Simulation summary

r²SCAN predicts that RhReHf₂ in Fm-3m has a plasma energy ħω_p of 2.98 eV, a √⟨v_F²⟩ of 5.40 ×10⁵ m/s and a ρ_0 × λ of 31.7 ×10⁻¹⁶ Ω m².